Simulation summary

Q: What does HSE06 on r2SCAN geometries give for a recoiling Si atom in Si (Fd-3m) (bonded to 4 Si, 144-atom cell at 0 K, kicked along [0.78 0.26 1], 25° from pointing at a bonded neighbour, on a line that passes 0.9 Å from the Si atom 3.7 Å ahead, one trajectory after a recoil of 20.6 eV) (remark: not checked against measurements)?
A: The max. PE over trajectory frames (perfect lattice taken as zero) is 18.60 eV.

Q: What does HISS give for a Ge vacancy close to the interface of a Si$_{0.75}$Ge$_{0.25}$ epilayer pseudomorphically strained to Si(001) (4.9 Å into the Si0.75Ge0.25 from interface 1, at a site bonded to 1 Ge + 3 Si, Fermi level at the VBM of Si0.75Ge0.25, against Ge) (remark: one site in one model; not checked against measurements)?
A: The E$_{f}$ (q = +2) is 4.41 eV, the E$_{f}$ (q = +1) is 4.27 eV, the E$_{f}$ (q = 0) is 4.37 eV, the E$_{f}$ (q = -1) is 5.04 eV and the E$_{f}$ (q = -2) is 6.07 eV.

Task: estimate the transition-state theory on HSE06-D3(BJ)//r2SCAN+rVV10 result for the etch step (*N)3Si(NH2) + HF(g) → (*N)3SiF + NH3(g) (HF replacing NH2) on a-Si$_{3}$N$_{4}$ with 4.3 NH$_{2}$/nm² and 4.3 NH/nm² (four-coordinate Si site, Si-N = 1.72/1.75/1.77/1.77 Å in the initial state, 1.72 Å bond dissociates, 1.16 nm² periodic cell) (remark: r2SCAN+rVV10 missed its lab check on barriers; its edge-sharing tetrahedra may be unusually reactive; one patch of a glass that a learned potential made; one site of one small amorphous model; the surface is metastable, as it has a lower form).
Answer: log10 of the reaction rate per free site in s⁻¹ from the gas phase at 1 Torr and 250 °C -0.7, log10 of the reaction rate per free site in s⁻¹ from the gas phase at 1 Torr and 600 °C 0.4, log10 of the rate constant in s⁻¹ for reaction from the adsorbed state at 25 °C -7.7, log10 of the rate constant in s⁻¹ for reaction from the adsorbed state at 250 °C 0.9 and log10 of the rate constant in s⁻¹ for reaction from the adsorbed state at 600 °C 5.4

Task: estimate the r2SCAN+rVV10 result for the reaction O-H* + PH3 → O-PH2* + H2 on a-Si$_{2}$N$_{2}$O with NH$_{2}$, OH and NH surface densities of 1.7, 3.4 and 3.4 nm⁻² (slab cell with a surface area of 1.18 nm²) (remark: not checked against measurements; its edge-sharing tetrahedra may be unusually reactive; one patch of a glass that a learned potential made; the slab has a lower form).
Answer: overall reaction energy, separated reactants to separated products 0.17 eV

Task: estimate the DFT (r2SCAN) result for an In atom (neighbours O at 2.02, 2.15, 2.17, 2.22 and 2.45 Å; H at 2.08 Å; nearest metal Ga at 2.97 Å; 2.08 Å from the defect) at interstitial H (charge 0; as H on metal; nearest metals Zn at 1.6 Å, In at 2.1 Å, Zn at 3.2 Å, In at 3.5 Å and Ga at 3.6 Å) in reduced-density amorphous InGaZnO$_{4}$ (ρ = 4.75 g cm⁻³) (remark: a learned potential made the glass; the structure isn't a minimum in HSE06; this form is never the stable one in HSE06).
Answer: integrated s spin density within the atom's PAW sphere -0.008 electrons, p contribution to the atom's net spin in its projector augmented-wave (PAW) sphere 0.001 electrons and d component of the site-projected spin magnetisation (PAW sphere) 0.016 electrons

Q: What does r2SCAN+rVV10 give for zinc-doped cubic rocksalt Al$_{0.75}$Sc$_{0.25}$N (18.8% of cation sites) with a compensating nitrogen deficiency of 6.25% of the N sites (fully relaxed Al$_{27}$Sc$_{12}$Zn$_{9}$N$_{45}$ supercell, one special quasi-random structure)?
A: The cell volume divided by the number of cation sites is 18.87 Å³.

Q: What does transition-state theory on r2SCAN+rVV10 (no better than guessing on published processes) give for the initial uptake of dicarbonyl(cyclopentadienyl)(ethyl)ruthenium with no inhibitor on bare Ru(0001) versus AlN(0001), with NH2 on three in four of the top Al atoms and NH3 on the rest (precursor at 10 Pa) (remark: this method missed its lab check on sticking probabilities; first steps on ideal surfaces, not a film's selectivity; this approach missed its lab check on selectivity; uptake on AlN may be too low; uptake on Ru(0001) may be too high)?
A: The log10 of the Ru(0001)/AlN uptake rate ratio at 150 °C is 23.6, the log10 of the Ru(0001)/AlN uptake rate ratio at 250 °C is 19.8 and the log10 of the Ru(0001)/AlN uptake rate ratio at 350 °C is 17.3.

Task: estimate the rev-vdW-DF2 result for adsorbed AlCl₃ on bare Nb(110) (molecularly adsorbed at 0.81 per nm²) (remark: at best metastable, as a reacted form is lower in r2SCAN+rVV10).
Answer: shortest Al_ads–Nb_surf bond distance 2.75 Å

Q: What does DFT (r2SCAN) give for an O atom (bonded to 3 In and 1 Ga; 3.30 Å from the defect) at interstitial H (charge -1; as a hydroxyl; nearest metals Zn at 2.5 Å, Ga at 2.5 Å, In at 2.7 Å, In at 2.8 Å and Ga at 3.0 Å) in amorphous In-Ga-Zn oxide (In:Ga:Zn = 3:2:1) (remark: not checked against measurements; a learned potential made the glass; metals trap two of the electrons, and in HSE06 such forms are almost never as stable as charge +1; without the cell's charged background, about 0.2 eV higher per unit of positive charge; with the core hole its sign may differ)?
A: The O 1s binding energy shift in the initial-state approximation, relative to the O mean in the pristine film is 0.11 eV and the defect-induced initial-state shift in the O 1s binding energy of the same atom is 0.35 eV.

Task: estimate the PBE0-D3(BJ)//ωB97X-D3(BJ) result for the gas-phase reaction SiCl(CH3)3 + Si(CH3)(OSiH3)3 → Si(CH3)4 + SiCl(OSiH3)3 (second reactant: a molecular model of a methyl; surface modeled: a low-k organosilicate) (remark: not checked against measurements; another of the model's groups binds in the highest saddle, which may lie too low).
Answer: enthalpy of the singlet transition state for step 2 of 2 relative to the separated reactants at 298 K 211.9 kJ/mol

Q: What does ωB97M-V//ωB97X-D3(BJ) give for the gas-phase dissociation In(vinyl)3 → In(vinyl)2 + C2H3 (remark: not checked against measurements)?
A: The dissociation energy at 0 K is 3.12 eV.

Q: What does ωB97M-V without VV10//ωB97X-D3(BJ) give for gaseous AsCl2(NEt2) (name: dichloro(diethylamino)arsine)?
A: The total dipole moment is 3.39 D.

Task: estimate the ωB97M-V/SMD//B3LYP-D4 result for the aqueous cleavage of the Ga-O bond of GaF2(H2O)-OGa(OH)2(H2O) (a cluster model of Ga2O3) by HCl (3 further explicit waters, etchant at 1 mol/L, its parts already together, a path on which the metal first binds the new group) (remark: this method missed its lab check; includes the metal's uptake of water; the metal may hold too few waters; forms with a further bridge, which can be much lower, were left out).
Answer: relative Gibbs energy of the pre-reactive complex (25 °C, separated reactants as zero) -44.8 kJ/mol, Gibbs energy of activation Δ‡G for TS1 measured from the isolated reactants (formation of the Ga-Cl bond, 25 °C) -2.9 kJ/mol, relative Gibbs energy ΔG of the intermediate (bond uncleaved, incoming non-water group bound to the metal, 25 °C, separated reactants as zero) -48.3 kJ/mol, Gibbs free energy of TS2 (Ga–O bond cleavage) relative to the separated reactants at 25 °C -21.1 kJ/mol and G(product complex) − G(separated reactants) at 25 °C -33.7 kJ/mol

Q: What does PBEsol (partly with r2SCAN force constants) + T-matrix and Boltzmann transport give for a Zn-on-Al substitution in AlSb (q = -1, no scattering by free electrons or holes) (remark: the same calculation in r2SCAN missed its lab check on dopants that give free carriers; the defect's scattering is probably a little low)?
A: The defect concentration for a 10% reduction in lattice thermal conductivity at 300 K is 2.8e+19 cm^-3 and the defect concentration for a 50% reduction in lattice thermal conductivity at 300 K is 5e+20 cm^-3.

Task: estimate the LAK on r2SCAN geometries result for an O atom (of a hydroxyl; neighbours Zn at 2.14 Å (which has 4 O), In at 2.19 Å (5 O), In at 2.23 Å (6 O); H at 1.022 Å; 1.02 Å from the defect) at interstitial H (charge -1; as a hydroxyl; nearest metals Zn at 2.5 Å, In at 2.6 Å, In at 2.7 Å, Zn at 2.8 Å and In at 2.8 Å) in amorphous oxide of In and Zn in the atomic ratio 1:1 (remark: such values missed their lab check; a learned potential made the glass; it may ionize in a larger cell; metals trap two of the electrons, and in HSE06 such forms are almost never as stable as charge +1; includes a lasting rearrangement of the glass).
Answer: ¹⁷O quadrupole coupling constant (C_Q) -2.93 MHz and quadrupole asymmetry parameter η 0.72

Task: estimate the DFT (PBEsol) result for C migration by the vacancy mechanism in wurtzite ZnO (P63mc) (path: the lowest for long-range travel, on O's site, paired with a vacancy of O, charge 0) (remark: a rival form or path lies close; not checked against measurements).
Answer: lowest eigenvalue of the saddle-point elastic dipole tensor relative to the orientation-averaged ground state (positive for lattice expansion) -4.4 eV, intermediate principal component of the activation elastic dipole, saddle point minus orientation-averaged ground state (positive if it expands the crystal) 6.0 eV and largest principal value of the saddle-point elastic dipole tensor relative to the orientationally averaged ground-state dipole tensor (positive for lattice expansion) 11.1 eV